DFT results

## Ni2W (space group #71)
DFT-HSE06 results
density of electronic states g(E) within roughly 0.2 eV on either side of the Fermi level: 0.401 states/eV per atom
mean Fermi speed: 6.150 10⁵ m/s

## GaCo4Y4 (010) surface (space group #12), thickness t = 8.0 Å
DFT-r2SCAN results
density of electronic states g(E) within roughly 0.2 eV on either side of the Fermi level: 0.693 states/eV per atom

## Cu3NiPt2 (001) surface (space group #141), thickness t = 11.0 Å
optPBE-vdW results
density of electronic states g(E) within roughly 0.2 eV on either side of the Fermi level: 1.031 states/eV per atom

## Al2CuPt2Ti (110) surface (space group #10), thickness t = 11.3 Å
DFT-PBEsol results
density of electronic states g(E) within roughly 0.2 eV on either side of the Fermi level: 0.473 states/eV per atom

## Sr2PdNiAs4 (space group Amm2), (110) surface, 7.8 Å film
DFT-PBEsol results
density of electronic states g(E) within roughly 0.2 eV on either side of the Fermi level: 0.486 states/eV per atom

## Sc2SiSe (11-20) surface (space group #166), thickness t = 11.3 Å
DFT-PBEsol results
density of electronic states g(E) within roughly 0.2 eV on either side of the Fermi level: 0.411 states/eV per atom

## YB4 (space group P4/mbm), (101) surface, 5.2 Å film
DFT-r2SCAN results
density of electronic states g(E) within roughly 0.2 eV on either side of the Fermi level: 0.283 states/eV per atom

## Pt3O4 (space group Pm-3n), (111) surface, 8.1 Å film
DFT (LDA) results
density of electronic states g(E) within roughly 0.2 eV on either side of the Fermi level: 0.882 states/eV per atom

## Sn6V6Hf (10-11) surface (space group #191), thickness t = 4.1 Å
DFT-r2SCAN results
density of electronic states g(E) within roughly 0.2 eV on either side of the Fermi level: 0.860 states/eV per atom

## Al2Ni2PtCo (110) surface (space group #99), thickness t = 4.0 Å
PBEsol+SOC results
density of electronic states g(E) within roughly 0.2 eV on either side of the Fermi level: 0.871 states/eV per atom
highest spin moment of any atom: 1.180 Bohr magnetons
largest absolute orbital contribution to an atom's magnetic moment: 0.052 Bohr magnetons

## RhScSi3 (space group #65)
DFT-PBEsol results
density of electronic states g(E) within roughly 0.2 eV on either side of the Fermi level: 0.463 states/eV per atom
G_VRH: 53.05 GPa
isotropic Young's modulus in the Voigt–Reuss–Hill (VRH) scheme: 140.3 GPa
Hill-averaged Poisson ratio: 0.323
longitudinal sound speed in the polycrystalline material: 6.532 km/s
speed of sound (shear waves, polycrystal): 3.343 km/s

## Ti4RuAlN2 (space group P-6m2)
DFT-r2SCAN results
density of electronic states g(E) within roughly 0.2 eV on either side of the Fermi level: 0.559 states/eV per atom